Computed values

Task: estimate the r2SCAN+rVV10 result for monoclinic Bi₂In₂Au₃ (C2/m, No. 12).
Answer: DOS at the Fermi level (SOC included) 0.35 per eV per atom